Computed values

compound	theory	longest Mo-I bond length within the adsorbate [Å]	Mo-O bond length within the adsorbate [Å]
MoOI3 on Si-terminated Mo3Si(110)	rev-vdW-DF2	3.21	2.12